First-principles data

According to EAM (force field), orthorhombic TaNiPdAu in F222 has an excess enthalpy over a mechanical mixture of I4/mmm TaPd2Au and I4/mmm TaNi2Au of 32.11 meV atom⁻¹.